Simulation summary

Q: What does transition-state theory on HSE06-D3(BJ)//r2SCAN+rVV10 give for the reaction O-H* + AlMe2(OiPr) → O-AlMe2* + iPrOH (AlMe2(OiPr) = isopropoxodimethylaluminium) at a full inhibitor layer of bis(dimethylamino)dimethylsilane (bound by SiMe2(NMe2)2 + H* → SiC4H12N* + C2H7N; 2.1 per nm²), less one molecule per cell, on amorphous SiO2 with 4.1 OH per nm² (1.45 nm² cell, gas at 10 Pa) (remark: not checked against measurements; one patch of a glass that a learned potential made; the reference layer relaxed to a lower form; the slab has a lower form; with estimated vibrations)?
A: The Arrhenius E_a of the reaction from the adsorbed state at 250 °C is 0.70 eV, the log10(k/s⁻¹) from the adsorbed state at 250 °C is 6.3, the log10 of the reverse rate constant in s⁻¹ at 250 °C is 5.4, the Arrhenius activation energy for product desorption into the gas phase at 250 °C is 1.29 eV, the common logarithm of k_des in s⁻¹ for the volatile product at 250 °C is 4.5 and the log10 of the reactive sticking coefficient at 250 °C is 0.0.

Q: What does transition-state theory on rev-vdW-DF2//r2SCAN+rVV10 give for the reaction Ru(EtCp)2 → C14H17Ru* + H* (by C-H scission; Ru(EtCp)2 = bis(ethylcyclopentadienyl)ruthenium) on bare W(110) (1.13 nm² cell, gas at 10 Pa) (remark: this method missed its lab check on sticking probabilities; crowded by its periodic images; the adsorbed molecule has a nearly broken bond)?
A: The Arrhenius E_a of the reaction from the adsorbed state at 250 °C is 0.27 eV and the log10(k/s⁻¹) from the adsorbed state at 250 °C is 10.7.

Q: What does transition-state theory on optB88-vdW//r2SCAN+rVV10 give for the reaction N-H* + Ru(EtCp)2 → N-Ru(EtCp)* + EtCpH (Ru(EtCp)2 = bis(ethylcyclopentadienyl)ruthenium) at a full inhibitor layer of pivalic acid (bound by tBuCOOH + NH2* → C5H9O2* + NH3; 3.4 per nm²), less one molecule per cell, on amorphous Si3N4 with 4.3 NH2 and 4.3 NH per nm² (1.16 nm² cell, gas at 10 Pa) (remark: not checked against measurements; a higher saddle may lie on the way; its edge-sharing tetrahedra may be unusually reactive; one patch of a glass that a learned potential made; the slab has a lower form; with estimated vibrations)?
A: The Arrhenius E_a of the reaction from the adsorbed state at 250 °C is 3.97 eV, the log10(k/s⁻¹) from the adsorbed state at 250 °C is -25.4, the log10 of the reverse rate constant in s⁻¹ at 250 °C is 8.3 and the log10 of the reactive sticking coefficient at 250 °C is -34.0.

Q: What does transition-state theory on ωB97M-V//r2SCAN+rVV10 give for the reaction [C4H9S]* + HfCp2Cl2 → Cl* + [C4H9S]Hf(C5H5)2Cl (HfCp2Cl2 = dichlorobis(cyclopentadienyl)hafnium) at a full inhibitor layer of butanethiol (bound by BuSH + OH* → C4H9S* + H2O; 3.3 per nm²) on amorphous HfO2 surface with an OH density of 6.7 nm⁻² (in-plane cell area 1.19 nm², pressure of the gas 10 Pa) (remark: not checked against measurements; an unconfirmed saddle; one patch of a glass that a learned potential made; with estimated vibrations)?
A: The Arrhenius E_a of the reaction from the adsorbed state at 250 °C is 0.69 eV, the log10(k/s⁻¹) from the adsorbed state at 250 °C is 4.7, the log10 of the reverse rate constant in s⁻¹ at 250 °C is 10.1 and the log10 of the reactive sticking coefficient at 250 °C is -5.7.

Q: What does transition-state theory on r2SCAN+rVV10 give for the reaction Ru(dmbd)(CO)3 → C9H9O3Ru* + H* (by C-H scission; Ru(dmbd)(CO)3 = tricarbonyl(2,3-dimethylbutadiene)ruthenium) at a full inhibitor layer of trimethoxy(propyl)silane (bound by Si(nPr)(OMe)3 → SiC6H15O3* + ½ H2; 1.9 per nm²) on pristine Ru(0001) (in-plane cell area 1.57 nm², pressure of the gas 10 Pa) (remark: not checked against measurements; an unconfirmed saddle; the inhibitors move aside, over an unknown barrier; with estimated vibrations)?
A: The Arrhenius E_a of the reaction from the adsorbed state at 250 °C is 1.40 eV, the log10 of the pre-exponential factor for the reaction from the adsorbed state in s⁻¹ at 250 °C is 11.7, the log10(k/s⁻¹) from the adsorbed state at 250 °C is -1.7, the log10 of the reverse rate constant in s⁻¹ at 250 °C is 5.1 and the log10 of the reactive sticking coefficient at 250 °C is -15.8.

Task: estimate the transition-state theory on HSE06-D3(BJ)//r2SCAN+rVV10 result for the reaction OH* + Si(nBu)(OH)3 → C4H11O3Si* + H2O (Si(nBu)(OH)3 = butyltrihydroxysilane) on amorphous Al2O3 surface with an OH density of 7.2 nm⁻² (in-plane cell area 1.11 nm², pressure of the gas 10 Pa) (remark: r2SCAN+rVV10 missed its lab check on sticking probabilities; one patch of a glass that a learned potential made; the slab has a lower form; with estimated vibrations).
Answer: Arrhenius E_a of the reaction from the adsorbed state at 250 °C 0.47 eV, log10(k/s⁻¹) from the adsorbed state at 250 °C 9.3, log10 of the reverse rate constant in s⁻¹ at 250 °C 12.9 and log10 of the reactive sticking coefficient at 250 °C 0.0

Task: estimate the transition-state theory on optB88-vdW//r2SCAN+rVV10 result for the reaction SiCl4 → SiCl3* + Cl* (opening one of the surface's Si-Si bonds) on Si(100)-(2×1), with one Cl on each dimer atom (1.18 nm² cell, gas at 10 Pa) (remark: r2SCAN+rVV10 missed its lab check on sticking probabilities).
Answer: Arrhenius E_a of the reaction from the adsorbed state at 250 °C 3.55 eV, log10(k/s⁻¹) from the adsorbed state at 250 °C -22.1, log10 of the reverse rate constant in s⁻¹ at 250 °C -1.7 and log₁₀ of the forward reaction rate per surface site (s⁻¹) at 250 °C, back reaction ignored -30.9

Task: estimate the transition-state theory on r2SCAN+rVV10 result for the reaction [C5H7O2]* + Mo(CO)6 → [C5H7O2]Mo(CO)5* + CO at a full inhibitor layer of acetylacetone (enol) (bound by Hacac → C5H7O2* + ½ H2; 3.3 per nm²) on pristine Mo(110) (in-plane cell area 1.54 nm², pressure of the gas 10 Pa) (remark: not checked against measurements; an unconfirmed saddle; with estimated vibrations).
Answer: Arrhenius E_a of the reaction from the adsorbed state at 250 °C 2.15 eV, log10 of the pre-exponential factor for the reaction from the adsorbed state in s⁻¹ at 250 °C 9.0, log10(k/s⁻¹) from the adsorbed state at 250 °C -11.7, log10 of the reverse rate constant in s⁻¹ at 250 °C 6.0 and log10 of the reactive sticking coefficient at 250 °C -24.7

Q: What does transition-state theory on ωB97M-V//r2SCAN+rVV10 give for the reaction Ge-H* + Ru(tmm)(CO)3 → Ge-Ru(CO)3(tmm·H)* (Ru(tmm)(CO)3 = tricarbonyl(trimethylenemethane)ruthenium) on H-terminated Si0.5Ge0.5(100)-(2×1) (one H per dimer atom) (in-plane cell area 1.22 nm², pressure of the gas 10 Pa) (remark: r2SCAN+rVV10 missed its lab check on sticking probabilities; from a constrained structure, not a true saddle; one random arrangement of the alloy; with estimated vibrations)?
A: The Arrhenius E_a of the reaction from the adsorbed state at 250 °C is 1.74 eV, the log10(k/s⁻¹) from the adsorbed state at 250 °C is -4.5, the log10 of the reverse rate constant in s⁻¹ at 250 °C is -9.5 and the log10 of the reactive sticking coefficient at 250 °C is -17.4.

Q: What does transition-state theory on rev-vdW-DF2//r2SCAN+rVV10 give for the reaction O-H* + SiMe3(NMe2) → O-SiMe3* + HNMe2 (SiMe3(NMe2) = (dimethylamino)trimethylsilane) on amorphous InGaZnO4 surface with an OH density of 6.9 nm⁻² (in-plane cell area 1.16 nm², pressure of the gas 10 Pa) (remark: this method missed its lab check on sticking probabilities; one patch of a glass that a learned potential made; the slab has a lower form)?
A: The Arrhenius E_a of the reaction from the adsorbed state at 250 °C is 0.67 eV, the log10(k/s⁻¹) from the adsorbed state at 250 °C is 6.1, the log10 of the reverse rate constant in s⁻¹ at 250 °C is -0.2 and the log10 of the reactive sticking coefficient at 250 °C is -5.5.

Task: estimate the transition-state theory on rev-vdW-DF2//r2SCAN+rVV10 result for the reaction Si(nPr)(OMe)3 → C6H15O3Si* + H* (by C-H scission; Si(nPr)(OMe)3 = trimethoxy(propyl)silane) on pristine Cu(111) (in-plane cell area 1.48 nm², pressure of the gas 10 Pa) (remark: this method missed its lab check on sticking probabilities; with estimated vibrations).
Answer: Arrhenius E_a of the reaction from the adsorbed state at 250 °C 1.29 eV, log10(k/s⁻¹) from the adsorbed state at 250 °C -0.2, log10 of the reverse rate constant in s⁻¹ at 250 °C 7.0 and log10 of the reactive sticking coefficient at 250 °C -11.1

Task: estimate the transition-state theory on HSE06-D3(BJ)//r2SCAN+rVV10 result for the reaction Mo(MeCp)(CO)2(NO) → Mo(MeCp)(CO)(NO)* + CO (Mo(MeCp)(CO)2(NO) = dicarbonyl(methylcyclopentadienyl)(nitrosyl)molybdenum) on AlN(0001) with 3/4 ML NH2 and 1/4 ML NH3 on the top-layer Al atoms (in-plane cell area 1.00 nm², pressure of the gas 10 Pa) (remark: r2SCAN+rVV10 missed its lab check on sticking probabilities; the polar slab has an unscreened field).
Answer: Arrhenius E_a of the reaction from the adsorbed state at 250 °C 1.70 eV, log10(k/s⁻¹) from the adsorbed state at 250 °C -3.6, log10 of the reverse rate constant in s⁻¹ at 250 °C 4.9 and log10 of the reactive sticking coefficient at 250 °C -15.2

Task: estimate the transition-state theory on optB88-vdW//r2SCAN+rVV10 result for the reaction Ru(tmm)(CO)3 → Ru(tmm)(CO)2* + CO (Ru(tmm)(CO)3 = tricarbonyl(trimethylenemethane)ruthenium) on disordered RuO2 layer on Ru(0001), with 3.8 OH per nm² (a model of ruthenium's native oxide) (in-plane cell area 1.57 nm², pressure of the gas 10 Pa) (remark: r2SCAN+rVV10 missed its lab check on sticking probabilities; includes a change of the surface's moments; its electronic state is in doubt; one patch of a glass that a learned potential made; other bonds change too; the adsorbed molecule has a nearly broken bond; with estimated vibrations).
Answer: Arrhenius E_a of the reaction from the adsorbed state at 250 °C 1.05 eV and log10(k/s⁻¹) from the adsorbed state at 250 °C 4.4

Task: estimate the transition-state theory on HSE06-D3(BJ)//r2SCAN+rVV10 result for the reaction MoCl4* + H2 → MoHCl3* + HCl on hydroxylated monoclinic ZrO2(-111), with 4.5 bridging OH per nm², carrying the product of MoCl5 → MoCl4* + Cl* (in-plane cell area 1.33 nm², pressure of the gas 10 Pa) (remark: not checked against measurements; an unconfirmed saddle; the precursor's own reaction is doubtful; the reference surface relaxed to a lower form; with estimated vibrations).
Answer: Arrhenius E_a of the reaction from the adsorbed state at 250 °C 1.55 eV, log10(k/s⁻¹) from the adsorbed state at 250 °C -2.6 and log10 of the reactive sticking coefficient at 250 °C -16.4

Q: What does transition-state theory on rev-vdW-DF2//r2SCAN+rVV10 give for the reaction Ru(EtCp)2 → C14H17Ru* + H* (by C-H scission, on the surface's metal atoms; Ru(EtCp)2 = bis(ethylcyclopentadienyl)ruthenium) at a full inhibitor layer of 1,3-dimethylimidazol-2-ylidene (bound by IMe → C5H7N2* + ½ H2; 3.4 per nm²), less one molecule per cell, on clean (100) surface of TiN (in-plane cell area 1.78 nm², pressure of the gas 10 Pa) (remark: not checked against measurements; a higher saddle may lie on the way; an unconfirmed saddle; with estimated vibrations)?
A: The Arrhenius E_a of the reaction from the adsorbed state at 250 °C is 1.71 eV, the log10(k/s⁻¹) from the adsorbed state at 250 °C is -3.0 and the log10 of the reactive sticking coefficient at 250 °C is -14.6.

Q: What does transition-state theory on rev-vdW-DF2//r2SCAN+rVV10 give for the reaction Ge2H6 → GeH2(GeH3)* + H* on bare Ge(100), with buckled dimers (p(2×2)) (1.28 nm² cell, gas at 10 Pa) (remark: this method missed its lab check on sticking probabilities; a lower path may exist; with estimated vibrations)?
A: The Arrhenius E_a of the reaction from the adsorbed state at 250 °C is 0.49 eV, the log10(k/s⁻¹) from the adsorbed state at 250 °C is 9.4, the log10 of the reverse rate constant in s⁻¹ at 250 °C is 0.6 and the log₁₀ of the forward reaction rate per surface site (s⁻¹) at 250 °C, back reaction ignored is 1.7.